DFT results

Al2 La1 O6 Y1 (#155), +1.5% biaxial strain in the (10-10) plane by PBE0@PBE (remark: doubtful: the cells may differ in a second way, such as a distortion that only some of them made, so their differences needn't come from the stated change) => calculated band gap 6.9 eV
Al4 Cu1 Pt1 (#123), at 2.5 GPa by DFT-PBEsol => lattice constant a 4.156 Å, lattice constant c 5.694 Å, density 6.190 g/cm³, mean distance to the nearest neighbour 2.506 Å, mean distance from the Pt site to its 10 nearest neighbours 2.600 Å
Ba (barium) (#229) by DFT-r2SCAN => density of states within about 0.2 eV of the Fermi level 1.230 states/eV per atom
calcite-type gallium borate, -0.5% uniaxial strain along [1-100] by DFT-PBEsol => mean electron mass 0.58 electron masses
Au1 Cs1 Se1 (#63) by r²SCAN+D3(BJ) => calculated band gap 2.1 eV
WTe2 (tungsten ditelluride) (#160) by DFT (LDA) => elastic constant C33 59.71 GPa, elastic constant C44 23.65 GPa
Hf1 N8 Nb7 (#10) by DFT (LDA) => energy of formation -1.8 eV per atom
Co3 Cu2 (#71) by MEAM (force field) => lowest optical phonon at the zone centre (negative if imaginary) 122.1 cm⁻¹
VSe2 (vanadium diselenide), two-dimensional (2D) nanosheet, on the lattice of SnSe2 by DFT-PBEsol => density of states within about 0.2 eV of the Fermi level 1.315 states/eV per atom, spin polarisation near the Fermi level 88.02 %, largest spin moment on one atom 1.385 μB
Al1 As1 Co2 Gd2 (#99) by DFT-PBE => net moment 2.3 μB per atom
GdGa3O6 (Cm) by MACE-MPA-0+D3(BJ) (machine-learned potential) => volume 12 Å³ per atom
C1 Si3 (#115), +2.4% biaxial strain in the (001) plane by DFT-r2SCAN => lowest optical phonon at the zone centre (negative if imaginary) 206.7 cm⁻¹
Mo1 Nb1 S8 Ti2 (#12) by DFT-PBEsol => lattice constant a 11.43 Å, lattice constant b 6.873 Å, lattice constant c 6.628 Å, density 4.149 g/cm³, mean distance to the nearest neighbour 2.411 Å, β of the conventional cell 123.7 °
As4 S1 Se1 (#164) by rev-vdW-DF2 => energy of formation 0.0 eV per atom
WP (tungsten phosphide) (#187) by PW91 => energy of formation -0.4 eV per atom
Al2 P1 Sb1 (#115), -1.2% uniaxial strain along [100] by DFT-PBE => volume 25 Å³ per atom
Ag4 Fe1 O16 V7 (#6) by PBE+U => calculated gap between filled and empty bands at the mesh's k-points, which can be wider than the band gap (0 if under 0.1 eV) 0.66 eV
Ga2 Th1 (#191) by DFT-PBEsol => density of states within about 0.2 eV of the Fermi level 0.241 states/eV per atom, mean Fermi velocity 4.518 10⁵ m/s
Ga8TeSe7 (P3m1) by PBE+D3(BJ) => mean electron mass 0.10 electron masses
alpha-calcium fluoride, -3% biaxial strain in the (001) plane by DFT-PBEsol => density 3.385 g/cm³, mean distance to the nearest neighbour 2.318 Å, shortest distance from F to its first shell of neighbours 2.318 Å, longest distance from F to its first shell of neighbours 2.318 Å, strain normal to the (001) plane 1.887 % [experimental value: unstrained CaF2 (cubic, Fm-3m): density 3.18 g/cm³ (293 K)]
Ba1 O9 Ta2 Y2 (#139), at 4 GPa by DFT-r2SCAN => mean electron mass 0.45 electron masses
Sb2 Sn1 Te4, two-dimensional (2D) nanosheet, +3% biaxial strain in its plane by DFT-PBE => electron affinity 4.7 eV
Eu1 O6 Sr1 Ti2 (#121) by DFT (LDA) => energy of formation -3.6 eV per atom
Cr3 N4 W1 (#187) by MS2 (remark: doubtful) => density of states within about 0.2 eV of the Fermi level 0.564 states/eV per atom